Calculated properties

SiH3SiH2 adsorbed on a Ni/Si-terminated NiSi(111) slab already carrying 1.9 Me-amd per nm², 1.54 nm² cell, Me-amd: N,N'-dimethylacetamidinate
functional: RPBE//rev-vdW-DF2
remark: the same calculation in rev-vdW-DF2 missed its lab check on clean surfaces; the layer rearranges into a higher form than its reference, and a lower one may exist; the search may have missed a lower arrangement of the layer
energy of formation from SiH4(g) and H2(g): -0.53 eV

aqueous cleavage of the Si-O bond of Si(OH)2-O in the ring Si(OH)2O(SiH2O)2 (a cluster model of strained SiO2) by HO2⁻ (keeping its O-O bond), 3 additional explicit H₂O, etchant at 1 mol L⁻¹, associative reaction path
functional: LC-ωPBE-D3(BJ)/SMD//B3LYP-D4
remark: this method missed its lab check
Gibbs energy of activation at 25 °C taken as the largest increase from the reactants or any preceding minimum: 57.9 kJ mol⁻¹
log10 k (Eyring, per bond, k in s⁻¹, 25 °C, 1 M etchant): 2.7

a-HfO2 with OH coverage of 6.7 nm⁻², N atom (in C4H12HfN2; bonded to 2 C and Hf) of the adsorbed product of the step O-H* + O-Hf(NMe2)3* → (O)2Hf(NMe2)2* + HNMe2 (earlier: Hf(NMe2)4 binds at O-H and loses NMe2 as HNMe2), adsorbate coverage of 0.84 per nm²
functional: PBEsol ΔSCF on r2SCAN+rVV10 geometries
remark: not checked against measurements; one small patch, and a learned potential made the glass; the product may have lower forms
N 1s BE shift from N attached to 2 C and one Hf in TDMAHf vapor: -0.92 eV

a-InGaZnO (In:Ga:Zn = 1:2:1), O atom (neighbours Ga at 1.84 Å (which has 3 O), Ga at 1.88 Å (5 O), Zn at 2.01 Å (4 O), Zn at 2.49 Å (5 O); 4.88 Å from the defect) at an O vacancy holding one H (charge 0; as H on metal; the missing O was bonded to 1 In and 2 Ga; nearest metals Ga at 1.8 Å, Ga at 2.3 Å, Ga at 3.1 Å, In at 3.4 Å and Ga at 3.5 Å)
functional: r2SCAN
remark: not checked against measurements; a learned potential made the glass; this form is never the stable one in HSE06
contact hyperfine parameter for O-17: -81.0 MHz
principal value of A(¹⁷O) with the smallest magnitude: -66.0 MHz
¹⁷O HFC tensor principal value of intermediate magnitude: -67.0 MHz
principal value of A(¹⁷O) with the largest magnitude: -111 MHz

a-InGaZnO (In:Ga:Zn = 5:1:3), O atom (bonded to 4 In at 2.15 to 2.22 Å), defect-free quenched configuration #5
functional: LAK on r2SCAN geometries
remark: such values missed their lab check; a learned potential made the glass
electric quadrupole coupling constant C_Q of the O-17 nucleus: 3.25 MHz

a-SiO2 surface at a coverage of 4.1 OH/nm², band of the O-H stretch of hydrogen-bonded OH bonded to Si (the highest in wavenumber of 3 such; one mode per cell) at the reacting site after the step O-H* + SiMe3(OMe) → O-SiMe2(OMe)* + CH4, cell area 1.5 nm²
functional: rev-vdW-DF2
remark: not checked against measurements; one small patch, and a learned potential made the glass; the product may have lower forms
out-of-plane IR intensity per cell: 10 km/mol

an SnS-type monolayer of Pb2STe (Pb and S above, Pb and Te below), uniform polarization reversal at fixed lattice
functional: LDA
remark: not checked against measurements
switching barrier Eb: 18.06 meV per 4-atom cell

clean α-Al2O3(0001) slab, C atom (bonded to 3 H and N) of intact adsorbed MeNH2, adsorbate coverage of 0.73 per nm²
functional: r2SCAN ΔSCF on r2SCAN+rVV10 geometries
remark: not checked against measurements
core-level C 1s binding-energy shift (relative to C bonded to 3 H and N in gaseous MeNH2): 0.44 eV
initial-state part of the C 1s shift (relative to C bonded to 3 H and N in gaseous MeNH2): 1.43 eV
final-state (screening) part of the C 1s shift (relative to C bonded to 3 H and N in gaseous MeNH2): -0.99 eV

substitutional Ir at a top-layer Si site of the Si-terminated IrSi(011) surface, crystal axes b, a, c in order of increasing length
functional: rev-vdW-DF2
remark: this method missed its lab check on pure metals
Ir-for-Si substitution energy vs. solid iridium and silicon: 2.69 eV

clean Ru(0001) surface, band of the C-H stretch of CH3 bonded to N (the higher in wavenumber of 2 such; 2 modes per cell) at the reacting site before the step NMe2* → NMe* + CH3* (earlier: NMe2 is adsorbed alone), cell area 1.0 nm²
functional: r2SCAN+rVV10
remark: such values missed their lab check in r2SCAN+rVV10
lowest harmonic normal-mode frequency within the band: 2978 1/cm
highest harmonic frequency in the band: 2983 1/cm

La2O3(0001) (hexagonal, hydroxylated, 10.0 OH/nm²), surface O atom (bonded to 3 La, and to Al of the adsorbate; 0.3 Å below the adsorbate-free surface's top heavy atom) beside the adsorbed product of the step O-H* + AlCl3 → O-AlCl2* + HCl, adsorbate coverage of 0.83 per nm²
functional: r2SCAN ΔSCF on r2SCAN+rVV10 geometries
remark: its lab check passed, but had no case like this; one of several forms of this termination; the surface is metastable, as it has a lower form; the product may have lower forms; a little less sure, as it converged slowly
O 1s BE (vs. E_vac of the adsorbate-free surface, one-point calibration to experiment): 532.90 eV

(100) LiF surface, ligand transfer F* + BCl3 → Cl* + BFCl2, which hands Cl to a top Li atom (originally bonded to 5 F), 1.18 nm² surface cell
functional: r2SCAN+rVV10
r(Cl–Li) for the newly formed bond, product: 2.37 angstrom

reaction Si2Cl6* → 2 SiCl3* on Si-terminated CoSi2(111) precovered with 1.3 iPr-amd per nm², 1.49 nm² cell, iPr-amd: N,N'-diisopropylacetamidinate
functional: harmonic transition-state theory on RPBE//rev-vdW-DF2
remark: only an estimate, as no saddle converged; may be too fast, as any rise to the separated fragments isn't counted; the reactant is unbound in this method, so this means little
log₁₀ of the forward rate constant kf (s⁻¹) at 200 °C: -22.7
log₁₀ of the forward rate constant kf (s⁻¹) at 300 °C: -16.4
log₁₀ of the forward rate constant kf (s⁻¹) at 400 °C: -12.0

bare Ir(111), ordered monolayer of the alkyne C8H6 (R-C≡CH → RCC* + ½ H2, R = phenyl), 3.93 molecules per nm², 2 per cell
functional: r2SCAN+rVV10 on rev-vdW-DF2 geometries
remark: not checked against measurements; a thicker slab probably binds a little more strongly
ΔE_rxn per molecule (vs uncoated surface + gas, negative if favourable): -2.35 eV

oxidative attack of H2O2 on the Si–Si bond of Si(SiH3)(OH)2–SiH3 (a cluster representing silicon) in water, stepwise oxidative pathway, 1 M etchant, 4 added explicit waters
functional: ωB97M-V/SMD//B3LYP-D4
remark: this method missed its lab check
gas-phase electronic contribution to the activation free energy at 25 °C: 36.5 kJ mol⁻¹
continuum solvation component of the Gibbs free energy barrier at 25 °C: -3.8 kJ mol⁻¹
zero-point correction to the Gibbs free energy barrier at 25 °C: 0.8 kJ mol⁻¹
thermal enthalpy correction to ΔG‡ (excluding ZPE) at 25 °C: -2.1 kJ mol⁻¹
entropic barrier −TΔS‡ at 25 °C: 57.9 kJ mol⁻¹

intermediate 1 in the scission of the Zr-O bond of ZrO2 (cluster model Zr(OH)3-OZr(OH)3) by the HF2⁻ anion in an aqueous medium, 4 further explicit waters, etchant at 1 mol/L, a path on which the metal first binds the new group; at this point: with the bond whole and a new group other than water on the metal
functional: B3LYP-D4/C-PCM
distance between the central Zr and the leaving O: 2.221 angstrom
internuclear separation R(Zr–F) of the new bond: 2.037 angstrom
bond angle between the newly attached and departing groups: 84 degrees

reaction of [Co(CH2N5)(H2O)5]²⁺ with CH2N5⁻ in water to give [Co(CH2N5)(CH3N5)(OH)(H2O)3]⁺ and H2O, ligand, in any protonation state: 5-aminotetrazolate
functional: ωB97M-V/SMD//B3LYP-D4 with 12 explicit outer waters
remark: this method missed its lab check; the method's mean absolute error on like measurements is 2.5 log units; a ligand is largely a radical, so the oxidation state is only formal
log10 of the association constant at 25 °C: 4.7
standard Gibbs free energy of reaction at 25 °C: -26.7 kJ mol⁻¹

otherwise H-covered Si(001)-2×1, with its top layer of Ge, band of the antisymmetric Si-H stretch of SiH2 bonded to two Ge (one mode per cell) at the reacting site before the step SiH2* → Si* + H2(g) (bridging the two atoms of one dimer (Ge and Ge)), 2.4 nm² cell
functional: PBEsol
remark: not checked against measurements; rough, from few k-points
IR band intensity per simulation cell (sum over both field directions parallel to the surface): 96 km/mol

rhombohedral LaAlO3 in R-3c, Pt on La's site
functional: DD-RSH-CAM
remark: spin-orbit coupling matters here, and is left out; less sure for a partly filled d or f shell; r2SCAN misplaces the host's 4f levels; the host's gap may be too wide
charge-state transition level (+/3+) referenced to the VBM: 1.51 eV
charge-state transition level (+/3+) under the CBM: 4.90 eV
charge-state transition level (0/+) referenced to the VBM: 2.04 eV
charge-state transition level (0/+) under the CBM: 4.38 eV
charge-state transition level (-/0) referenced to the VBM: 3.21 eV
charge-state transition level (-/0) under the CBM: 3.20 eV

4H-silicon carbide, Ca at the C position (Ca_C), 4H stacking, hexagonal C position, Q = +2, Ca relaxed off-centre, free-carrier scattering not included, N_def = 1·10²⁰ cm⁻³, orientation-averaged
functional: r2SCAN + T-matrix and Boltzmann transport
remark: this method missed its lab check on dopants that give free carriers; the defect's scattering is probably a little low; may not be converged in the phonon mesh; rough, as its electronic state depends on the k-points
κ_lat at room temperature with boundary scattering (L = 20 nm): 21.8 W/m·K
κ_lat at room temperature with boundary scattering (L = 100 nm): 40.9 W/m·K
κ_lat at room temperature with boundary scattering (L = 1000 nm): 64.5 W/m·K

a single Au adatom on bare GaAs(110)
functional: r2SCAN+rVV10
remark: this method missed its lab check on barriers
adatom migration barrier for hopping in the most favorable direction: 0.143 eV
activation energy for adatom hopping in the second easiest direction: 1.008 eV

H2O2* → 2 OH* on Cp-precovered Rh(111) (1.9 Cp/nm²), surface cell area 1.57 nm²
functional: harmonic transition-state theory on optB88-vdW//rev-vdW-DF2
remark: the same calculation in rev-vdW-DF2 missed its lab check on clean surfaces' barriers
log₁₀ of the forward rate constant kf (s⁻¹) at 200 °C: 13.0
log₁₀ of the forward rate constant kf (s⁻¹) at 300 °C: 13.1
log₁₀ of the forward rate constant kf (s⁻¹) at 400 °C: 13.1
base-10 logarithm of the per-site reverse rate constant in s⁻¹ at 300 °C and unit coverages: -10.5

a-InGaZnO (In:Ga:Zn = 1:1:2), O atom (bonded to 1 In, 1 Ga and 2 Zn; 3.57 Å from the defect) at an O vacancy (charge +2; the missing O was bonded to 2 In and 2 Zn; nearest metals Zn at 2.3 Å, In at 2.3 Å, In at 2.3 Å, Zn at 2.8 Å and Zn at 3.2 Å)
functional: r2SCAN
remark: such values missed their lab check; a learned potential made the glass
electric quadrupole coupling constant C_Q of the O-17 nucleus: 3.86 MHz
asymmetry parameter η of the electric field gradient tensor: 0.79

amorphous In2O3, In atom (bonded to 6 O; 2.85 Å from the defect) at interstitial H (charge -1; as a hydroxyl; nearest metals In at 2.5 Å, In at 2.7 Å, In at 2.8 Å, In at 2.9 Å and In at 2.9 Å)
functional: r2SCAN
remark: such values missed their lab check, which had only other elements; a learned potential made the glass; it may ionize in a larger cell; metals trap two of the electrons, and in HSE06 such forms are almost never as stable as charge +1; includes a lasting rearrangement of the glass; the sign means little, as η is near 1
¹¹⁵In C_Q: 89 MHz
asymmetry parameter η of the electric field gradient tensor: 0.97